At the LAK on r2SCAN geometries level, an O atom (bonded to 2 Ga and 1 Zn at 1.91 to 2.04 Å) in underdense amorphous InGaZnO4 of density 4.75 g/cm³ (melt-quench model no. 5, without defects) (remark: such values missed their lab check; a learned potential made the glass) shows a ¹⁷O QCC (C_Q) of 3.70 MHz.